DFT results

w-CoO(0001) with a bridging OH density of 5.7 × 10¹⁴ cm⁻² (Co native oxide model), bis(cyclopentadienyl)ruthenium adsorbed, cell footprint 1.40 nm²; transition-state theory on HSE06-D3(BJ)//r²SCAN+rVV10 (remark: not checked against measurements); Ea(molecular desorption, 250 °C) in the Arrhenius rate law 0.67 eV; lg(k_des/s⁻¹), molecular desorption, T = 150 °C 8.3; lg(k_des/s⁻¹), molecular desorption, T = 250 °C 9.8; lg(k_des/s⁻¹), molecular desorption, T = 350 °C 10.9; lg(k_des/s⁻¹), molecular desorption, T = 450 °C 11.6
amorphous Si3N4 with 4.3 NH2 and 4.3 NH per nm², RuO4 adsorbed on a full inhibitor layer of trichloro(propyl)silane (bound by Si(nPr)Cl3 + H* → SiC3H7Cl2* + HCl; 2.6 per nm²), 1.16 nm² cell; transition-state theory on HSE06-D3(BJ)//r²SCAN+rVV10 (remark: not checked against measurements; one patch of a glass that a learned potential made; the slab has a lower form; with estimated vibrations); Ea(molecular desorption, 250 °C) in the Arrhenius rate law 0.29 eV; lg(k_des/s⁻¹), molecular desorption, T = 150 °C 12.0; lg(k_des/s⁻¹), molecular desorption, T = 250 °C 12.6; lg(k_des/s⁻¹), molecular desorption, T = 350 °C 13.1
bare TiN(100), bis(ethylcyclopentadienyl)ruthenium adsorbed on a full inhibitor layer of hexamethyldisilazane (bound by SiMe3(NHSiMe3) → Si2C6H18N* + ½ H2; 1.7 per nm²), less one molecule per cell,, 1.78 nm² cell; transition-state theory on rev-vdW-DF2//r²SCAN+rVV10 (remark: not checked against measurements; with estimated vibrations); Ea(molecular desorption, 250 °C) in the Arrhenius rate law 1.04 eV; lg(k_des/s⁻¹), molecular desorption, T = 150 °C 5.8; lg(k_des/s⁻¹), molecular desorption, T = 250 °C 8.2; lg(k_des/s⁻¹), molecular desorption, T = 350 °C 9.8
methylated a-SiO2 (SiOCH model) with 2.8 Si-CH3 and 1.4 OH per nm², TaCl5 adsorbed, cell footprint 1.45 nm²; transition-state theory on r²SCAN+rVV10 (remark: not checked against measurements; one patch of a glass that a learned potential made; the slab may have a lower form); Ea(molecular desorption, 250 °C) in the Arrhenius rate law 0.87 eV; log10 of the pre-exponential factor for molecular desorption in s⁻¹ at 250 °C 17.6; lg(k_des/s⁻¹), molecular desorption, T = 150 °C 7.2; lg(k_des/s⁻¹), molecular desorption, T = 250 °C 9.2; lg(k_des/s⁻¹), molecular desorption, T = 350 °C 10.5; lg(k_des/s⁻¹), molecular desorption, T = 450 °C 11.5
OH-terminated amorphous Ta2O5 (4.7 OH nm⁻²), H2 adsorbed on a full inhibitor layer of acetylacetone (enol) (bound by Hacac + OH* → C5H7O2* + H2O; 3.1 per nm²), cell footprint 1.27 nm²; transition-state theory on rev-vdW-DF2//r²SCAN+rVV10 (remark: r2SCAN+rVV10 missed its lab check on layers' densities and losses; one patch of a glass that a learned potential made; the slab has a lower form); Ea(molecular desorption, 250 °C) in the Arrhenius rate law 0.01 eV; lg(k_des/s⁻¹), molecular desorption, T = 150 °C 12.4; lg(k_des/s⁻¹), molecular desorption, T = 250 °C 12.4; lg(k_des/s⁻¹), molecular desorption, T = 350 °C 12.4; lg(k_des/s⁻¹), molecular desorption, T = 450 °C 12.4
Cu (111), bare, bis(ethylcyclopentadienyl)ruthenium adsorbed on a full inhibitor layer of 1,3-dimethylimidazol-2-ylidene (bound by IMe → C5H7N2* + ½ H2; 3.4 per nm²), less one molecule per cell,, cell footprint 1.48 nm²; transition-state theory on r²SCAN+rVV10 (remark: not checked against measurements; with estimated vibrations); Ea(molecular desorption, 250 °C) in the Arrhenius rate law 0.77 eV; log10 of the pre-exponential factor for molecular desorption in s⁻¹ at 250 °C 18.2; lg(k_des/s⁻¹), molecular desorption, T = 150 °C 9.1; lg(k_des/s⁻¹), molecular desorption, T = 250 °C 10.9; lg(k_des/s⁻¹), molecular desorption, T = 350 °C 12.0
chlorinated (-111) surface of monoclinic HfO2 with terminal and bridging Cl coverages of 2.3 and 6.9 nm⁻², respectively, HfCl4 adsorbed, cell footprint 1.31 nm²; transition-state theory on optB88-vdW//r²SCAN+rVV10 (remark: not checked against measurements; includes the strain of a crowded layer); Ea(molecular desorption, 250 °C) in the Arrhenius rate law 0.50 eV; lg(k_des/s⁻¹), molecular desorption, T = 150 °C 10.3; lg(k_des/s⁻¹), molecular desorption, T = 250 °C 11.5; lg(k_des/s⁻¹), molecular desorption, T = 350 °C 12.3; lg(k_des/s⁻¹), molecular desorption, T = 450 °C 12.8
Mo (110), bare, MoCl5 adsorbed on a full inhibitor layer of 3-hexyne (bound by hexyne → C6H9* + ½ H2; 3.3 per nm²), less one molecule per cell,, cell footprint 1.54 nm²; transition-state theory on r²SCAN+rVV10 (remark: not checked against measurements; with estimated vibrations); Ea(molecular desorption, 400 °C) in the Arrhenius rate law 4.93 eV; log10 of the pre-exponential factor for molecular desorption in s⁻¹ at 400 °C 18.1; lg(k_des/s⁻¹), molecular desorption, T = 250 °C -29.5; lg(k_des/s⁻¹), molecular desorption, T = 400 °C -18.9; lg(k_des/s⁻¹), molecular desorption, T = 550 °C -12.2